## La1 Mg1 Ni2 Si2 (P-3m1)
r²SCAN results
cell length a: 4.096 Å
c lattice constant: 7.001 Å
density: 5.497 g/cm^3
mean NN distance: 2.553 Å
min. internuclear distance: 2.401 Å

## Co3Sn2S2 (R-3m), neutral S vacancy, 28-atom cell, from the pure elements
MS2 results
remark: doubtful: it includes the strain energy of another functional's geometry
defect formation energy: 1.00 eV